Relaxed structures from a DFT study of an O vacancy in amorphous In-Zn oxide (In:Zn = 1:5)

They can include metastable forms and reference structures, such as a clean host or a free molecule. Learned potentials proposed many of the starting structures, and made any amorphous part.

A periodic cell (In12O77Zn60, charge +2), relaxed in r2SCAN:
149
Lattice="12.1805 0 0 0 12.1805 0 0 0 12.1805" pbc="T T T"
O 9.589 1.392 0.23
O 4.836 10.457 0.242
Zn 1.192 11.898 0.348
O 0.888 1.678 0.789
Zn 5.089 2.614 0.802
Zn 6.587 10.816 0.844
Zn 8.992 9.079 0.902
O 8.67 7.139 0.986
Zn 7.955 0.948 1.242
In 1.253 4.064 1.175
O 1.1 6.181 1.225
Zn 10.617 6.891 1.203
O 4.277 0.886 1.295
O 11.197 3.821 1.311
Zn 3.005 6.553 1.288
O 11.035 8.949 1.407
In 11.075 1.699 1.536
Zn 7.755 4.4 1.468
O 6.897 2.582 1.583
O 3.404 3.494 1.585
O 6.16 5.637 1.619
O 3.998 8.188 1.619
Zn 0.945 8.973 1.725
O 1.819 10.757 1.748
Zn 3.696 10.14 1.787
O 7.289 9.28 1.871
Zn 2.688 1.702 2.105
Zn 7.088 7.289 2.194
O 6.775 12.026 2.53
O 9.485 11.633 2.594
Zn 4.733 4.672 2.653
Zn 10.786 10.197 2.941
O 10.834 6.325 3.025
Zn 4.966 0.232 3.111
Zn 10.533 4.386 3.127
O 3.39 5.904 3.209
O 8.583 4.121 3.31
O 1.046 4.199 3.293
Zn 0.623 6.26 3.282
O 1.491 8.109 3.408
Zn 7.109 2.581 3.499
O 10.956 1.862 3.58
Zn 3.507 7.829 3.556
In 7.77 10.482 3.557
O 3.959 10.769 3.637
O 1.902 1.048 3.721
Zn 1.915 11.177 3.68
Zn 9.593 0.578 4.147
O 5.819 3.963 4.13
O 7.571 6.976 4.135
O 9.406 9.268 4.099
Zn 9.583 7.3 4.155
O 0.094 10.367 4.164
In 0.554 2.599 4.527
Zn 7.346 5.121 4.576
Zn 2.508 4.975 4.671
O 4.844 1.168 4.837
O 8.047 1.665 4.946
O 11.098 4.071 5.179
O 4.418 8.086 5.209
In 0.554 8.422 5.34
O 6.646 9.954 5.25
O 1.086 6.202 5.383
Zn 6.376 7.902 5.365
Zn 4.612 10.09 5.356
O 2.599 3.103 5.607
Zn 4.685 3.468 5.598
In 9.381 3.117 5.713
O 10.785 7.497 5.731
In 2.916 0.972 5.756
O 2.134 11.182 5.802
O 10.053 11.801 5.758
Zn 9.94 9.555 5.905
In 12.172 11.59 5.894
Zn 6.355 1.072 6.014
O 0.555 1.364 6.251
O 8.07 4.621 6.407
O 3.867 5.188 6.405
In 11.585 5.634 6.546
Zn 3.419 7.114 6.621
O 11.723 9.795 6.856
O 1.907 8.32 7.04
O 5.69 2.656 7.114
Zn 7.111 9.959 7.184
O 6.851 7.785 7.277
Zn 2.429 4.088 7.374
O 4.554 10.056 7.414
Zn 2.592 10.17 7.423
O 7.013 12.116 7.405
O 9.97 2.139 7.502
In 9.098 0.104 7.559
O 9.026 10.045 7.639
O 3.535 0.655 7.781
Zn 12.017 2.321 7.793
Zn 7.301 3.382 7.844
O 0.545 4.182 7.81
In 8.198 6.313 7.935
Zn 4.962 5.094 8.182
O 10.257 5.865 8.16
O 4.169 6.83 8.469
Zn 10.62 9.567 8.454
Zn 5.29 11.559 8.459
Zn 4.553 2.097 8.66
Zn 0.925 8.289 8.699
O 3.63 3.776 8.931
O 6.781 4.994 8.892
In 5.388 8.392 8.976
O 1.365 10.535 8.994
Zn 2.325 0.247 9.193
O 6.614 10.025 9.228
O 0.654 1.293 9.291
O 10.035 0.129 9.454
O 7.866 2.374 9.52
Zn 9.826 2.204 9.6
Zn 0.412 4.683 9.717
O 1.176 6.534 9.711
O 8.62 7.454 9.734
O 11.489 8.605 9.731
Zn 11.968 11.736 9.667
Zn 10.514 6.874 9.813
O 5.161 0.695 9.969
Zn 8.195 9.36 10.006
Zn 3.057 6.909 10.069
O 3.711 8.761 10.333
Zn 7.03 0.861 10.351
O 11.139 3.348 10.376
Zn 7.085 3.885 10.565
Zn 2.253 9.937 10.759
Zn 3.428 4.087 10.869
Zn 0.538 2.198 10.996
O 6.116 7.382 11.093
O 2.526 11.892 11.067
O 1.538 3.866 11.229
O 5.333 3.752 11.412
Zn 7.98 6.688 11.41
O 9.401 9.867 11.38
Zn 9.63 11.845 11.456
O 11.026 6.224 11.569
Zn 0.72 6.906 11.612
Zn 11.437 9.507 11.601
O 11.717 11.474 11.584
Zn 4.333 0.005 11.672
O 3.532 5.935 11.68
Zn 10.283 4.362 11.822
O 8.341 4.707 11.787
O 7.531 11.992 11.808
O 1.13 8.798 11.927
Zn 5.448 5.734 11.97
Zn 4.829 8.544 11.993

A periodic cell (In12O77Zn60, charge +2), relaxed in HSE06:
149
Lattice="12.1805 0 0 0 12.1805 0 0 0 12.1805" pbc="T T T"
O 4.838 10.456 0.246
O 9.6 1.369 0.258
Zn 1.186 11.896 0.344
O 0.883 1.678 0.784
Zn 5.091 2.617 0.818
Zn 8.996 9.073 0.904
Zn 6.584 10.82 0.851
O 8.678 7.136 0.989
Zn 7.951 0.939 1.249
In 1.251 4.076 1.179
O 1.095 6.178 1.226
Zn 10.62 6.891 1.209
O 4.271 0.891 1.293
O 11.202 3.833 1.302
Zn 2.997 6.551 1.29
O 11.035 8.951 1.411
In 11.086 1.73 1.524
Zn 7.741 4.395 1.464
O 6.898 2.573 1.598
O 3.398 3.507 1.585
O 6.157 5.639 1.629
O 3.978 8.188 1.617
Zn 0.937 8.978 1.723
O 1.812 10.756 1.745
Zn 3.687 10.137 1.781
O 7.293 9.277 1.868
Zn 2.686 1.714 2.096
Zn 7.109 7.281 2.204
O 6.769 12.01 2.536
O 9.456 11.616 2.631
Zn 4.735 4.688 2.674
Zn 10.778 10.198 2.949
O 10.834 6.316 3.029
Zn 4.964 0.22 3.111
Zn 10.533 4.38 3.133
O 3.371 5.898 3.215
O 8.583 4.128 3.301
O 1.034 4.178 3.291
Zn 0.62 6.258 3.285
O 1.477 8.112 3.419
Zn 7.119 2.605 3.511
In 7.767 10.468 3.545
O 10.974 1.859 3.557
Zn 3.494 7.823 3.555
O 3.953 10.759 3.633
O 1.914 1.056 3.722
Zn 1.919 11.184 3.673
O 5.818 3.971 4.146
O 7.579 6.97 4.144
O 9.4 9.262 4.098
Zn 9.608 0.594 4.15
Zn 9.595 7.302 4.165
O 0.095 10.375 4.162
In 0.556 2.583 4.516
Zn 7.364 5.115 4.581
Zn 2.491 4.963 4.677
O 4.852 1.145 4.844
O 8.068 1.688 4.955
O 11.088 4.055 5.191
O 4.429 8.078 5.198
O 6.659 9.952 5.243
In 0.55 8.418 5.337
Zn 4.63 10.077 5.342
O 1.075 6.19 5.383
Zn 6.39 7.904 5.371
O 2.611 3.094 5.612
Zn 4.689 3.479 5.616
In 2.932 0.974 5.748
O 10.809 7.498 5.729
In 9.383 3.119 5.751
O 2.133 11.206 5.8
O 10.073 11.82 5.767
Zn 9.955 9.595 5.881
In 0.005 11.597 5.879
Zn 6.371 1.082 6.014
O 0.54 1.369 6.234
O 8.076 4.615 6.42
O 3.856 5.189 6.416
In 11.579 5.63 6.534
Zn 3.428 7.12 6.615
O 11.736 9.81 6.832
O 1.9 8.318 7.024
O 5.694 2.654 7.119
Zn 7.125 9.957 7.182
O 6.86 7.779 7.282
Zn 2.429 4.084 7.377
O 4.549 10.056 7.411
Zn 2.582 10.169 7.403
O 7.031 12.119 7.403
O 9.967 2.128 7.511
In 9.108 0.094 7.559
O 9.038 10.049 7.619
O 3.527 0.659 7.776
Zn 12.022 2.322 7.785
O 0.543 4.187 7.808
Zn 7.293 3.384 7.86
In 8.19 6.31 7.949
O 10.251 5.886 8.135
Zn 4.95 5.102 8.197
Zn 10.632 9.541 8.411
Zn 5.294 11.563 8.443
O 4.179 6.847 8.466
Zn 4.547 2.094 8.653
Zn 0.932 8.279 8.695
O 3.629 3.775 8.941
O 6.778 4.996 8.891
In 5.367 8.42 8.954
O 1.367 10.535 8.986
Zn 2.315 0.24 9.186
O 6.614 10.016 9.216
O 0.654 1.298 9.29
O 10.031 0.123 9.448
O 7.859 2.375 9.533
Zn 9.818 2.195 9.601
Zn 0.426 4.682 9.714
O 1.19 6.539 9.711
O 8.616 7.439 9.736
O 11.486 8.605 9.712
Zn 11.97 11.751 9.68
Zn 10.51 6.881 9.804
O 5.155 0.687 9.964
Zn 8.181 9.337 10.012
Zn 3.074 6.914 10.071
O 3.715 8.769 10.326
Zn 7.018 0.854 10.351
O 11.133 3.347 10.37
Zn 7.083 3.886 10.569
Zn 2.246 9.934 10.751
Zn 3.43 4.089 10.884
Zn 0.535 2.213 10.992
O 6.118 7.379 11.113
O 2.517 11.887 11.063
O 1.535 3.873 11.24
O 5.335 3.753 11.423
Zn 7.976 6.684 11.42
O 9.39 9.857 11.378
Zn 9.628 11.834 11.457
O 11.026 6.232 11.561
Zn 0.716 6.907 11.608
Zn 11.429 9.503 11.593
O 11.713 11.465 11.582
O 3.529 5.938 11.681
Zn 4.319 12.176 11.673
Zn 10.287 4.374 11.809
O 8.34 4.706 11.79
O 7.532 11.995 11.812
O 1.122 8.797 11.92
Zn 5.44 5.735 11.984
Zn 4.825 8.546 11.991

A periodic cell (In12O77Zn60, charge +2), relaxed in r2SCAN:
149
Lattice="12.1805 0 0 0 12.1805 0 0 0 12.1805" pbc="T T T"
O 9.627 1.473 0.034
O 4.922 10.471 0.29
Zn 1.212 11.901 0.368
O 0.873 1.66 0.804
Zn 5.079 2.634 0.795
Zn 6.692 10.843 0.848
O 8.67 7.109 1.033
Zn 9.043 9.043 1.005
Zn 7.983 1.097 1.054
In 1.215 4.024 1.187
O 1.076 6.155 1.207
Zn 10.635 6.846 1.217
O 4.339 0.884 1.327
O 11.197 3.738 1.282
Zn 2.979 6.539 1.27
O 11.063 8.924 1.438
In 11.031 1.545 1.545
Zn 7.752 4.44 1.459
O 6.893 2.604 1.582
O 3.395 3.479 1.588
O 6.138 5.65 1.605
O 3.979 8.184 1.611
Zn 0.982 8.952 1.712
Zn 3.725 10.147 1.792
O 1.839 10.748 1.766
O 7.295 9.278 1.905
Zn 2.715 1.684 2.121
Zn 7.067 7.279 2.208
O 10.022 11.936 2.392
O 6.987 12.041 2.559
Zn 4.738 4.659 2.652
Zn 10.896 10.276 2.913
O 10.815 6.248 3.03
Zn 5.093 0.229 3.094
Zn 10.536 4.27 3.116
O 3.394 5.89 3.19
O 1.043 4.208 3.31
O 8.56 4.159 3.279
Zn 0.599 6.241 3.277
O 1.496 8.068 3.381
Zn 7.155 2.604 3.505
Zn 3.514 7.807 3.54
O 10.872 2.118 3.596
In 7.694 10.401 3.642
O 4.023 10.799 3.617
O 1.89 1.052 3.726
Zn 1.952 11.187 3.691
O 9.457 9.375 4.029
Zn 9.649 0.62 4.08
O 5.842 3.983 4.131
Zn 9.597 7.334 4.089
O 7.579 7.02 4.156
O 0.155 10.334 4.225
In 0.547 2.608 4.552
Zn 7.387 5.14 4.58
Zn 2.502 4.98 4.656
O 4.885 1.154 4.816
O 8.084 1.673 4.959
O 4.377 8.087 5.211
O 11.137 4.095 5.287
In 0.605 8.43 5.319
O 6.581 9.921 5.293
O 1.115 6.221 5.412
Zn 6.323 7.866 5.405
Zn 4.561 10.092 5.36
O 2.62 3.112 5.6
Zn 4.691 3.51 5.585
In 2.949 0.985 5.745
In 9.437 3.095 5.749
O 10.814 7.535 5.659
O 10.129 11.887 5.692
O 2.207 11.179 5.799
Zn 10.019 9.439 5.909
Zn 6.371 1.089 6.023
In 0.033 11.554 5.965
O 0.596 1.349 6.267
O 8.105 4.618 6.408
O 3.874 5.208 6.408
In 11.612 5.676 6.578
Zn 3.371 7.118 6.633
O 1.901 8.365 7.031
O 11.718 9.809 6.988
O 5.657 2.663 7.096
Zn 7.061 9.942 7.223
O 6.795 7.742 7.306
Zn 2.439 4.101 7.365
O 8.962 9.999 7.425
O 4.6 10.054 7.43
Zn 2.65 10.183 7.443
In 9.115 0.073 7.477
O 7.017 12.168 7.453
O 10.009 2.106 7.57
O 3.544 0.658 7.785
Zn 12.081 2.313 7.816
Zn 7.24 3.439 7.79
O 0.569 4.188 7.827
In 8.202 6.341 7.956
Zn 4.935 5.141 8.197
O 10.259 5.91 8.162
O 4.12 6.859 8.484
Zn 5.288 11.572 8.468
Zn 0.754 8.498 8.6
Zn 10.431 9.86 8.606
Zn 4.545 2.115 8.66
O 3.631 3.792 8.932
O 6.762 5.022 8.887
In 5.392 8.375 9.016
O 1.447 10.537 9.011
Zn 2.373 0.282 9.242
O 0.674 1.294 9.33
O 6.625 10.019 9.264
O 10.117 11.804 9.29
O 7.835 2.421 9.47
Zn 9.735 2.576 9.505
Zn 0.441 4.74 9.719
O 1.087 6.624 9.674
O 11.386 8.724 9.735
Zn 12.063 11.705 9.675
Zn 10.534 6.955 9.803
O 8.61 7.466 9.762
O 5.161 0.712 9.973
Zn 2.96 6.985 10.047
Zn 8.127 9.335 10.161
Zn 7.047 0.855 10.257
O 11.157 3.425 10.339
O 3.742 8.781 10.373
Zn 7.04 3.918 10.555
Zn 2.272 9.936 10.785
Zn 3.402 4.119 10.864
Zn 0.491 2.213 11.024
O 6.146 7.406 11.111
O 2.569 11.891 11.103
O 1.522 3.872 11.233
O 5.309 3.78 11.415
Zn 8.01 6.676 11.437
Zn 9.676 11.859 11.383
O 9.354 9.883 11.492
O 3.506 5.974 11.64
O 10.992 6.24 11.566
Zn 0.69 6.913 11.604
Zn 11.422 9.514 11.627
O 11.741 11.477 11.591
Zn 4.384 12.175 11.696
O 8.338 4.695 11.769
O 7.535 12.032 11.758
Zn 10.291 4.354 11.852
O 1.131 8.8 11.925
Zn 5.417 5.771 11.959
Zn 4.849 8.56 12.019

A periodic cell (In12O77Zn60, charge +2), relaxed in HSE06:
149
Lattice="12.1805 0 0 0 12.1805 0 0 0 12.1805" pbc="T T T"
O 9.645 1.466 0.024
O 4.922 10.47 0.299
Zn 1.206 11.9 0.364
O 0.864 1.658 0.803
Zn 5.085 2.635 0.812
Zn 6.685 10.852 0.863
O 8.678 7.108 1.035
Zn 9.042 9.038 0.998
Zn 8 1.092 1.053
In 1.205 4.031 1.191
O 1.071 6.149 1.209
Zn 10.638 6.85 1.219
O 4.338 0.886 1.33
O 11.201 3.741 1.269
Zn 2.971 6.534 1.275
O 11.058 8.932 1.439
In 11.034 1.56 1.535
Zn 7.741 4.432 1.455
O 6.904 2.586 1.593
O 3.393 3.489 1.588
O 6.135 5.648 1.612
O 3.963 8.181 1.612
Zn 0.971 8.958 1.713
Zn 3.716 10.14 1.79
O 1.833 10.748 1.764
O 7.296 9.27 1.898
Zn 2.717 1.697 2.117
Zn 7.086 7.267 2.214
O 10.031 11.969 2.386
O 6.988 12.015 2.583
Zn 4.739 4.674 2.672
Zn 10.886 10.3 2.909
O 10.813 6.241 3.029
Zn 5.092 0.214 3.099
Zn 10.535 4.261 3.117
O 3.377 5.884 3.199
O 1.037 4.194 3.31
O 8.559 4.167 3.27
Zn 0.594 6.24 3.28
O 1.484 8.073 3.39
Zn 7.165 2.629 3.515
Zn 3.497 7.799 3.542
O 10.894 2.132 3.574
In 7.672 10.366 3.637
O 4.018 10.785 3.617
O 1.901 1.062 3.729
Zn 1.955 11.196 3.686
O 9.448 9.391 4.017
Zn 9.664 0.649 4.079
O 5.842 3.991 4.147
Zn 9.608 7.344 4.085
O 7.585 7.018 4.164
O 0.153 10.34 4.219
In 0.549 2.6 4.542
Zn 7.406 5.136 4.586
Zn 2.485 4.974 4.667
O 4.89 1.131 4.825
O 8.102 1.7 4.969
O 4.384 8.075 5.204
O 11.123 4.082 5.3
In 0.6 8.435 5.314
O 6.587 9.909 5.294
O 1.095 6.217 5.408
Zn 6.329 7.859 5.417
Zn 4.572 10.075 5.355
O 2.633 3.103 5.606
Zn 4.695 3.524 5.605
O 10.828 7.551 5.646
In 2.961 0.988 5.737
O 10.136 11.905 5.688
In 9.438 3.099 5.793
O 2.196 11.204 5.796
Zn 10.034 9.459 5.89
In 0.036 11.57 5.94
Zn 6.385 1.101 6.021
O 0.576 1.36 6.249
O 8.108 4.611 6.424
O 3.86 5.21 6.421
In 11.603 5.675 6.561
Zn 3.379 7.128 6.635
O 1.889 8.364 7.015
O 11.731 9.837 6.962
O 5.665 2.663 7.101
Zn 7.08 9.93 7.224
O 6.804 7.734 7.315
Zn 2.439 4.094 7.371
O 8.977 10.004 7.411
O 4.584 10.052 7.429
Zn 2.63 10.186 7.423
O 7.032 12.168 7.446
In 9.121 0.06 7.465
O 9.998 2.092 7.584
O 3.536 0.663 7.779
Zn 12.082 2.316 7.811
Zn 7.24 3.434 7.812
O 0.566 4.195 7.822
In 8.195 6.335 7.97
O 10.256 5.942 8.129
Zn 4.925 5.144 8.213
Zn 5.287 11.575 8.445
O 4.131 6.872 8.484
Zn 0.769 8.48 8.608
Zn 10.466 9.878 8.573
Zn 4.542 2.111 8.652
O 3.63 3.789 8.945
O 6.761 5.02 8.89
In 5.376 8.395 9.007
O 1.448 10.536 9.007
Zn 2.366 0.276 9.236
O 0.676 1.301 9.331
O 6.625 10.007 9.251
O 10.123 11.809 9.272
O 7.829 2.411 9.491
Zn 9.734 2.523 9.53
Zn 0.45 4.738 9.712
O 1.103 6.626 9.678
O 11.386 8.726 9.717
Zn 12.067 11.719 9.684
Zn 10.529 6.966 9.79
O 8.605 7.446 9.764
O 5.151 0.698 9.966
Zn 2.979 6.984 10.054
Zn 8.119 9.308 10.155
Zn 7.029 0.84 10.264
O 11.152 3.425 10.327
O 3.746 8.784 10.371
Zn 7.042 3.913 10.561
Zn 2.267 9.931 10.779
Zn 3.403 4.116 10.882
Zn 0.487 2.229 11.022
O 6.146 7.404 11.127
O 2.56 11.884 11.1
O 1.518 3.88 11.245
O 5.314 3.777 11.427
Zn 8.008 6.667 11.445
Zn 9.68 11.842 11.386
O 9.344 9.872 11.481
O 3.506 5.974 11.646
O 10.991 6.25 11.557
Zn 0.687 6.912 11.603
Zn 11.417 9.508 11.617
O 11.739 11.467 11.587
Zn 4.368 12.164 11.699
Zn 10.299 4.365 11.837
O 8.338 4.691 11.773
O 7.538 12.033 11.769
O 1.124 8.797 11.922
Zn 5.412 5.769 11.969
Zn 4.845 8.561 12.022

A periodic cell (In12O77Zn60, charge +2), relaxed in r2SCAN:
149
Lattice="12.1805 0 0 0 12.1805 0 0 0 12.1805" pbc="T T T"
O 9.626 1.517 0.042
O 4.904 10.47 0.276
Zn 1.201 11.903 0.354
O 0.871 1.659 0.812
Zn 5.088 2.632 0.803
Zn 6.666 10.846 0.848
O 8.676 7.116 1.023
Zn 9.035 9.046 0.977
Zn 7.992 1.092 1.089
In 1.22 4.035 1.193
O 1.099 6.166 1.234
Zn 10.633 6.838 1.21
O 4.332 0.885 1.328
O 11.2 3.759 1.299
Zn 3.008 6.531 1.299
O 11.059 8.934 1.42
Zn 7.767 4.437 1.475
In 11.03 1.581 1.561
O 6.899 2.604 1.598
O 3.405 3.485 1.596
O 6.148 5.642 1.618
O 3.99 8.189 1.623
Zn 0.98 8.961 1.716
Zn 3.727 10.149 1.793
O 1.846 10.756 1.751
O 7.284 9.273 1.881
Zn 2.71 1.691 2.121
Zn 7.075 7.275 2.206
O 9.983 11.971 2.358
O 6.961 12.037 2.562
Zn 4.741 4.661 2.667
Zn 10.878 10.309 2.862
O 10.825 6.286 3.034
Zn 5.076 0.238 3.103
Zn 10.546 4.311 3.129
O 3.409 5.905 3.216
O 1.062 4.223 3.315
O 8.57 4.167 3.301
Zn 0.61 6.264 3.294
O 1.5 8.107 3.401
Zn 7.14 2.619 3.517
O 10.879 2.1 3.626
Zn 3.512 7.827 3.557
In 7.646 10.387 3.628
O 4.028 10.791 3.629
O 1.894 1.063 3.734
Zn 1.959 11.195 3.676
O 9.435 9.4 3.979
Zn 9.615 0.623 4.07
Zn 9.601 7.36 4.106
O 5.843 3.998 4.151
O 7.582 7.035 4.158
O 0.137 10.383 4.173
In 0.554 2.636 4.557
Zn 7.389 5.156 4.595
Zn 2.516 4.993 4.679
O 4.889 1.162 4.825
O 8.078 1.678 4.947
O 11.133 4.14 5.25
O 4.384 8.09 5.231
In 0.588 8.468 5.334
O 6.593 9.92 5.319
O 1.112 6.247 5.403
Zn 6.329 7.865 5.421
Zn 4.56 10.093 5.388
O 2.632 3.12 5.613
Zn 4.712 3.518 5.621
In 2.954 0.996 5.749
In 9.438 3.118 5.717
O 10.796 7.59 5.67
O 10.083 11.842 5.674
Zn 10.002 9.605 5.822
O 2.193 11.192 5.794
In 0.028 11.624 5.891
Zn 6.384 1.098 6.023
O 0.582 1.39 6.273
O 8.107 4.627 6.416
O 3.876 5.211 6.427
In 11.607 5.702 6.561
Zn 3.381 7.119 6.651
O 11.741 9.855 6.878
O 5.705 2.671 7.121
O 1.897 8.351 7.061
Zn 7.115 9.954 7.236
O 6.834 7.774 7.315
Zn 2.439 4.098 7.385
Zn 2.593 10.194 7.448
O 7.023 12.136 7.424
In 9.124 0.113 7.499
O 9.988 2.131 7.513
O 4.554 10.054 7.452
O 9.034 10.066 7.506
O 3.544 0.667 7.788
Zn 12.021 2.348 7.827
Zn 7.33 3.391 7.84
O 0.564 4.208 7.822
In 8.206 6.322 7.96
O 10.28 5.962 8.147
Zn 4.968 5.118 8.21
Zn 10.551 9.579 8.432
Zn 5.279 11.581 8.448
O 4.156 6.846 8.495
Zn 4.566 2.113 8.666
Zn 0.897 8.352 8.717
O 3.642 3.787 8.943
O 6.792 4.996 8.901
In 5.382 8.406 8.999
O 1.391 10.537 9.021
Zn 2.341 0.275 9.221
O 0.659 1.29 9.311
O 6.64 10.027 9.255
O 10.041 0.07 9.417
O 7.876 2.375 9.511
Zn 9.829 2.142 9.673
Zn 0.425 4.699 9.728
O 1.155 6.574 9.718
O 11.446 8.664 9.729
Zn 11.979 11.717 9.651
Zn 10.528 6.901 9.839
O 8.626 7.462 9.765
O 5.164 0.696 9.973
Zn 3.037 6.937 10.088
Zn 8.156 9.339 10.124
Zn 7.045 0.833 10.282
O 11.152 3.36 10.332
O 3.732 8.775 10.374
Zn 7.092 3.871 10.567
Zn 2.268 9.946 10.783
Zn 3.42 4.092 10.881
Zn 0.511 2.2 11.021
O 6.141 7.397 11.115
O 2.558 11.899 11.09
O 1.535 3.864 11.243
O 5.337 3.761 11.414
Zn 7.999 6.67 11.434
O 9.381 9.877 11.457
Zn 9.662 11.856 11.455
O 11.025 6.201 11.575
Zn 0.719 6.895 11.63
Zn 11.433 9.509 11.616
O 11.729 11.472 11.577
Zn 4.367 0.001 11.691
O 3.533 5.942 11.681
Zn 10.287 4.299 11.823
O 8.346 4.7 11.79
O 7.551 12.025 11.793
O 1.131 8.796 11.923
Zn 5.45 5.742 11.961
Zn 4.854 8.553 12.023

A periodic cell (In12O77Zn60, charge +2), relaxed in HSE06:
149
Lattice="12.1805 0 0 0 12.1805 0 0 0 12.1805" pbc="T T T"
O 9.643 1.508 0.038
O 4.906 10.468 0.284
Zn 1.195 11.901 0.349
O 0.864 1.654 0.813
Zn 5.097 2.63 0.824
Zn 6.661 10.852 0.859
O 8.686 7.114 1.027
Zn 9.034 9.039 0.97
Zn 8.017 1.075 1.102
In 1.213 4.041 1.198
O 1.095 6.159 1.236
Zn 10.636 6.839 1.214
O 4.331 0.884 1.33
O 11.207 3.761 1.288
Zn 3 6.528 1.303
O 11.055 8.944 1.421
Zn 7.755 4.423 1.47
In 11.035 1.594 1.551
O 6.912 2.581 1.612
O 3.403 3.492 1.598
O 6.148 5.634 1.631
O 3.974 8.186 1.624
Zn 0.966 8.968 1.716
O 1.84 10.754 1.747
Zn 3.717 10.14 1.789
O 7.282 9.262 1.873
Zn 2.711 1.701 2.115
Zn 7.093 7.26 2.21
O 9.983 12.005 2.355
O 6.962 12.007 2.586
Zn 4.741 4.673 2.689
Zn 10.866 10.337 2.853
O 10.824 6.278 3.036
Zn 5.076 0.221 3.106
Zn 10.546 4.3 3.129
O 3.392 5.898 3.224
O 1.055 4.208 3.317
O 8.571 4.175 3.294
Zn 0.605 6.263 3.298
O 1.486 8.111 3.412
Zn 7.151 2.644 3.529
O 10.901 2.116 3.603
Zn 3.496 7.819 3.557
In 7.621 10.348 3.621
O 4.022 10.776 3.627
O 1.905 1.072 3.739
Zn 1.961 11.205 3.668
O 9.426 9.418 3.966
Zn 9.63 0.652 4.073
Zn 9.613 7.372 4.105
O 5.844 4.005 4.169
O 7.588 7.035 4.165
O 0.132 10.398 4.164
In 0.556 2.627 4.549
Zn 7.408 5.154 4.599
Zn 2.497 4.985 4.688
O 4.895 1.136 4.832
O 8.098 1.706 4.957
O 4.387 8.079 5.224
O 11.122 4.128 5.266
In 0.58 8.471 5.329
O 6.594 9.909 5.318
O 1.097 6.241 5.405
Zn 6.332 7.859 5.431
Zn 4.567 10.076 5.381
O 2.646 3.11 5.621
Zn 4.716 3.532 5.642
In 2.969 0.998 5.741
O 10.811 7.604 5.661
O 10.097 11.865 5.675
In 9.439 3.127 5.756
Zn 10.018 9.644 5.793
O 2.187 11.216 5.791
In 0.036 11.64 5.867
Zn 6.401 1.109 6.019
O 0.563 1.4 6.258
O 8.11 4.627 6.431
O 3.863 5.211 6.441
In 11.599 5.702 6.548
Zn 3.379 7.123 6.647
O 11.758 9.879 6.847
O 1.882 8.349 7.047
O 5.711 2.668 7.125
Zn 7.14 9.946 7.232
O 6.839 7.767 7.321
Zn 2.439 4.09 7.393
Zn 2.569 10.196 7.429
O 7.042 12.133 7.414
In 9.135 0.107 7.497
O 9.979 2.124 7.524
O 4.537 10.054 7.453
O 9.052 10.072 7.484
O 3.54 0.67 7.783
Zn 12.021 2.352 7.824
O 0.561 4.215 7.821
Zn 7.324 3.393 7.857
In 8.196 6.321 7.973
O 10.272 5.992 8.118
Zn 4.956 5.128 8.229
Zn 10.579 9.56 8.383
Zn 5.286 11.589 8.425
O 4.161 6.863 8.492
Zn 4.564 2.11 8.66
Zn 0.908 8.331 8.722
O 6.789 4.997 8.902
O 3.643 3.785 8.956
In 5.348 8.445 8.964
O 1.392 10.537 9.015
Zn 2.334 0.269 9.216
O 6.638 10.015 9.239
O 0.661 1.296 9.313
O 10.042 0.063 9.405
O 7.868 2.373 9.526
Zn 9.82 2.13 9.686
Zn 0.44 4.695 9.726
O 1.175 6.574 9.724
O 11.445 8.661 9.709
Zn 11.984 11.732 9.661
Zn 10.523 6.907 9.829
O 8.621 7.443 9.768
O 5.16 0.687 9.968
Zn 3.059 6.937 10.098
Zn 8.139 9.308 10.126
Zn 7.033 0.831 10.297
O 11.149 3.361 10.322
O 3.738 8.78 10.371
Zn 7.092 3.872 10.573
Zn 2.262 9.942 10.777
Zn 3.424 4.088 10.901
Zn 0.504 2.213 11.021
O 6.147 7.389 11.146
O 2.551 11.891 11.087
O 1.533 3.865 11.258
O 5.342 3.756 11.43
Zn 7.997 6.662 11.445
O 9.366 9.867 11.449
Zn 9.663 11.845 11.447
O 11.025 6.208 11.567
Zn 0.715 6.895 11.63
Zn 11.425 9.504 11.605
O 11.727 11.46 11.573
O 3.533 5.939 11.687
Zn 4.355 12.169 11.692
Zn 10.294 4.306 11.812
O 8.348 4.695 11.794
O 7.553 12.028 11.805
O 1.123 8.793 11.918
Zn 5.444 5.74 11.978
Zn 4.858 8.555 12.023
